First-principles data

DFT (PBE) run on ScN (space group Fm-3m), -1% uniaxial strain along [111] finished: electronic density of states near the Fermi level (within about 0.2 eV) = 0.027 states/eV per atom
DFT (PBEsol) run on ZnGeN2 (space group P-6m2, no. 187), in the unit cell of ZnSiN2 (remark: doubtful) finished: electronic density of states near the Fermi level (within about 0.2 eV) = 0.146 states/eV per atom
revPBE run on PdO2 (space group P42/mnm, no. 136) finished: electronic density of states near the Fermi level (within about 0.2 eV) = 0.835 states/eV per atom
revPBE run on Ba2RuNbO6 (space group Fm-3m, no. 225) finished: electronic density of states near the Fermi level (within about 0.2 eV) = 0.349 states/eV per atom, spin polarization near the Fermi level = -87.86 %, maximum local spin moment = 0.738 μ_B